{"compound": "Zr3AlC2 MAX phase", "space_group": "P63/mmc", "method": "r2SCAN meta-GGA", "density of electronic states g(E) within roughly 0.4 eV on either side of the Fermi level [states/eV per atom]": 0.268}
{"compound": "Ba2Mg4GaSn3 intermetallic", "space_group": "C222", "system": "Zn at the Mg position (site 2 of 3), 1 in every 12 substituted", "method": "r2SCAN+SOC", "density of electronic states g(E) within roughly 0.4 eV on either side of the Fermi level [states/eV per atom]": 0.323}
{"compound": "barium iridium gallium nitride Ba2IrGaN", "space_group": "P4/mmm", "method": "HSE06 hybrid DFT", "remark": "doubtful: the cell's symmetry or starting geometry may have kept it from a lower structure", "density of electronic states g(E) within roughly 0.4 eV on either side of the Fermi level [states/eV per atom]": 0.497}
{"compound": "Ca2Pd3Al4Ge", "space_group": "P-4m2", "system": "Si substituting for Al (site 3 of 3), 5% Si", "method": "DFT (PBEsol)", "density of electronic states g(E) within roughly 0.4 eV on either side of the Fermi level [states/eV per atom]": 0.460}